| formula | space group | system | measured | method | remark | result |
|---|---|---|---|---|---|---|
| Ba2NaO6Br | Fm-3m, #225 | on the lattice of NaBa2O6I | - | DFT-PBEsol | doubtful | static k value 15.9 |
| rock-salt HgS | Fm-3m | - | HgS (cinnabar (red), P3121): formation enthalpy = -13.9 kcal/mol | SevenNet-l3i5 (machine-learned potential) | - | ΔE_f 0.03 eV per atom |
| SnU | P63/mmc, #194 | - | - | optB86b-vdW | - | magnetic moment 1.38 μ_B/atom |
| Pb3Ni2IrLa3 | P-62m, #189 | -0.75% biaxial strain in the (0001) plane | - | DFT-PBEsol | - | volume 22.6 A^3/atom |